Calculated properties

Calculations on orthorhombic CrRuTe3 in Pmn21, No. 31 with PET-OMat, harmonic, on a structure that the potential relaxed and DFT didn't yield a lowest optical phonon at Γ (negative if imaginary) by a learned potential of 12 cm⁻¹, a highest phonon at Γ without the LO shift by a learned potential of 221 cm⁻¹, a lowest phonon among the waves that double the cell (negative if imaginary) by a learned potential of 5 cm⁻¹, a most imaginary phonon (negative, or 0 if there is none) by a learned potential of 0 cm⁻¹, a top of the phonon spectrum by a learned potential of 226 cm⁻¹ and a mean phonon frequency by a learned potential of 140 cm⁻¹.

With PET-OMat, harmonic, on a structure that the potential relaxed and DFT didn't, we obtain for rhombohedral AlZrMoS5 in R3m, No. 160 a lowest optical phonon at Γ (negative if imaginary) by a learned potential of 29 cm⁻¹, a highest phonon at Γ without the LO shift by a learned potential of 464 cm⁻¹, a lowest phonon among the waves that double the cell (negative if imaginary) by a learned potential of 14 cm⁻¹, a most imaginary phonon (negative, or 0 if there is none) by a learned potential of 0 cm⁻¹, a top of the phonon spectrum by a learned potential of 464 cm⁻¹ and a mean phonon frequency by a learned potential of 246 cm⁻¹.